Computed values

W2VSe4Te2 [P3m1], -2% biaxial strain in the (0001) plane; rVV10; magnetic moment: 0.11 μB/atom
In3Ag12Fe [P4/mmm]; DFT-HSE06; magnetic moment: 0.19 μB/atom